Calculated properties

Within r²SCAN, a Zn atom (bonded to 5 O at 1.94 to 2.29 Å) in amorphous InGaZnO4 of low density (5.53 g/cm³) (defect-free, quenched sample 1) (remark: such values missed their lab check; a learned potential made the glass; the sign means little, as η is near 1) is found to have a ⁶⁷Zn quadrupole coupling constant (C_Q) of 14.9 MHz and an electric field gradient asymmetry parameter of 0.99.